Calculated properties

ScPb2BiO6 (scandium lead bismuth oxide) (space group No. 14)
functional: HSE12s
calculated maximum bandgap in the neighbourhood of the Fermi energy: 2.660 eV
calculated HOMO-LUMO energy gap ΔEHL: 2.660 eV

SiSSe (space group No. 12), As incorporated on the S sublattice (AsS), doped with 6.25% arsenic
functional: DFT-LDA
remark: doubtful
calculated maximum bandgap in the neighbourhood of the Fermi energy: 1.356 eV

La3ScO6 (lanthanum scandium oxide) (space group No. 38), N incorporated on the O sublattice (NO) (next to 2 Sc), 1 out of 18
functional: DSH
calculated maximum bandgap in the neighbourhood of the Fermi energy: 3.593 eV
calculated HOMO-LUMO energy gap ΔEHL: 3.593 eV
total spin moment ms of the cell: 1 μ_B
highest spin moment of any atom: 0.739 μ_B

KCuO (space group I4/mmm)
functional: B1WC
calculated maximum bandgap in the neighbourhood of the Fermi energy: 2.745 eV
calculated HOMO-LUMO energy gap ΔEHL: 2.745 eV

Rb2CdSn intermetallic (space group No. 63), neutral Rb self-interstitial (Rb_i), periodic cell with 32 atoms
functional: r2SCAN+D3(BJ)
remark: doubtful: the moment doesn't fit the electron count, so bands are partly filled on this k-mesh
calculated maximum bandgap in the neighbourhood of the Fermi energy: 0.309 eV
calculated HOMO-LUMO energy gap ΔEHL: 0.000 eV

Ga2S2Te (space group No. 109), Ag incorporated on the Ga sublattice (AgGa), 1 out of 12
functional: HSE
remark: doubtful
calculated maximum bandgap in the neighbourhood of the Fermi energy: 1.332 eV

MgNiO3 (magnesium nickel oxide) (space group No. 148), neutral H at an interstitial site (H_i), periodic cell with 40 atoms
functional: HSE
calculated maximum bandgap in the neighbourhood of the Fermi energy: 2.530 eV
calculated HOMO-LUMO energy gap ΔEHL: 2.530 eV
total spin moment ms of the cell: 1 μ_B
highest spin moment of any atom: 0.881 μ_B

ordered Hf0.5Zr0.5O2 (space group No. 109), Ta incorporated on the Hf sublattice (TaHf), 1 out of 4
functional: DD-RSH-CAM
calculated maximum bandgap in the neighbourhood of the Fermi energy: 4.266 eV
calculated HOMO-LUMO energy gap ΔEHL: 2.254 eV
total spin moment ms of the cell: 1 μ_B
highest spin moment of any atom: 0.498 μ_B